Calculated properties

When the (111) BN surface (F-43m) (18.8 Å slab, relaxed (1×1) cell, cleaved between planes 1.56 Å apart, B- and N-terminated faces, topmost N atom of the N-terminated face) is calculated with r²SCAN (remark: may depend on the slab's thickness; the slab has begun to turn into another phase), the outward displacement from the bulk site is 0.88 Å, the lateral displacement from the bulk site is 0.00 Å, the Bader charge is -2.24 e, the shortest N-B distance is 1.474 Å and the atomic magnetic moment is 0.02 μB.

When the (210) NiAl surface (Pm-3m) (topmost Ni atom on the Ni-terminated side of a relaxed 15.4 Å thick (1×1) slab, other side Al-terminated, cleaved between planes 0.64 Å apart) is calculated with r²SCAN (remark: r2SCAN probably overstates the clean faces' magnetism), the outward displacement from the bulk site is -0.16 Å, the lateral displacement from the bulk site is 0.02 Å, the Bader charge is -1.27 e and the shortest Ni-Al distance is 2.353 Å.

We ran PBEsol on the step running along the [001] direction on the (110) facet of Ir (Fm-3m) (vicinal (650), 14.9 Å terraces, step height 1 ML, no reconstruction, Ir site with CN = 6 for r_cut = 3.25 Å) and found that its outward displacement from the bulk site (normal to the vicinal surface) is -0.17 Å, its mean change in its bond lengths from the bulk is -3.2 % and its centre of its occupied d states (relative to the Fermi level) is -2.73 eV.

When the step along [011] on the (100) surface of Pt (Fm-3m) (unreconstructed, one layer high, from the vicinal (7 -1 1) surface with terraces 9.7 Å wide, for the Pt atom with 7 neighbours within 3.32 Å) is calculated with PBEsol, the outward displacement from the bulk site (normal to the vicinal surface) is -0.20 Å, the mean change in its bond lengths from the bulk is -2.3 % and the centre of its occupied d states (relative to the Fermi level) is -2.64 eV.

We ran r²SCAN on the (101) TiSi surface (Pnma) (FeB prototype with b < c < a, 15.8 Å slab terminated by titanium on both faces, relaxed in 1×1, cleavage between layers 0.38 Å apart, Ti at 1.14 Å depth from the outermost atom) (remark: r2SCAN probably overstates the clean faces' magnetism) and found that its outward displacement from the bulk site is 0.03 Å, its lateral displacement from the bulk site is 0.04 Å, its Bader charge is 1.25 e and its shortest Ti-Si distance is 2.653 Å.

We ran r²SCAN on the (01-11) Al2O3 surface (R-3c) (corundum-type structure, 11.8 Å slab, relaxed in the 1×1 cell, a corrugated cut whose sides interlock by 0.44 Å, with O outermost on both sides, for the outermost O atom) (remark: may depend on the slab's thickness) and found that its outward displacement from the bulk site is -0.04 Å, its lateral displacement from the bulk site is 0.06 Å, its Bader charge is -1.64 e and its shortest O-Al distance is 1.724 Å.

We ran PBEsol on the open step along [1-100] on the (0001) surface of Ti (P63/mmc) (unreconstructed, one layer high, from the vicinal (1 1 -2 11) surface with terraces 8.0 Å wide, mean of two alternating steps, mean over the Ti atoms with 11 neighbours within 3.41 Å) and found that its outward displacement from the bulk site (normal to the vicinal surface) is -0.04 Å, its mean change in its bond lengths from the bulk is -1.4 % and its centre of its occupied d states (relative to the Fermi level) is -1.25 eV.

We ran r²SCAN on the (01-12) Mg surface (P63/mmc) (outermost Mg atom of a relaxed 1×1 slab, thickness 16.9 Å, interlayer spacing 0.63 Å at the cleavage plane) and found that its outward displacement from the bulk site is -0.07 Å, its lateral displacement from the bulk site is 0.06 Å and its shortest Mg-Mg distance is 3.083 Å.

When the step running along the [1-11] direction on the (110) facet of WSi2 (C11b structure, unreconstructed, one layer high, from the vicinal (4 3 -1) surface with terraces 13.7 Å wide, lowest-energy edge termination in PBEsol at midway chemical potentials, whose least coordinated atom is Si with 5 neighbours, stoichiometric, mean over the W atoms with 8 neighbours within 3.13 Å) is calculated with PBEsol, the outward displacement from the bulk site (normal to the vicinal surface) is -0.14 Å, the mean change in its bond lengths from the bulk is -1.2 % and the centre of its occupied d states (relative to the Fermi level) is -2.37 eV.

When the (100) RuTi surface (Pm-3m) (15.3 Å slab, relaxed (1×1) cell, cleaved between planes 1.53 Å apart, Ti- and Ru-terminated faces, topmost Ru atom of the Ru-terminated face) is calculated with r²SCAN (remark: r2SCAN probably overstates the clean faces' magnetism), the outward displacement from the bulk site is -0.21 Å, the lateral displacement from the bulk site is 0.00 Å, the Bader charge is -0.90 e, the shortest Ru-Ti distance is 2.503 Å and the atomic magnetic moment is 0.00 μB.

When the (10-11) surface of LiNbO3 (R3c) (LiNbO3-type structure, 16.9 Å slab, relaxed in the 1×1 cell, a corrugated cut whose sides interlock by 0.60 Å, with O outermost on both sides, on one of the slab's two faces, for the O atom 1.71 Å below the outermost atom) is calculated with r²SCAN (remark: may depend on the slab's thickness; the slab may have begun to change phase, so it may depend on the thickness), the outward displacement from the bulk site is 0.07 Å, the lateral displacement from the bulk site is 0.19 Å, the Bader charge is -1.19 e and the shortest O-Nb distance is 1.877 Å.

We ran PBEsol on the step running along the [1-10] direction on the (110) facet of Rh (Fm-3m) (average over 7-fold coordinated Rh atoms (neighbors within 3.20 Å) on the stepped (5 5 -1) surface with 9.4 Å wide terraces and unreconstructed single-layer steps) and found that its outward displacement from the bulk site (normal to the vicinal surface) is -0.12 Å, its mean change in its bond lengths from the bulk is -2.0 % and its centre of its occupied d states (relative to the Fermi level) is -2.37 eV.